r2SCAN+rVV10 gives Na3Ce3PaS8 (R-3m) a n(Ce 5d) per atom summed over filled states of 1.7, a n(Ce 4f) per atom summed over filled states of 1.2, a normalized first moment of the occupied Ce 4f projected density of states about the VBM of -0.65 eV, a n(Pa 6d) per atom summed over filled states of 2.4, a n(Pa 5f) per atom summed over filled states of 1.8 and a normalized first moment of the occupied Pa 5f projected density of states about the VBM of -1.40 eV.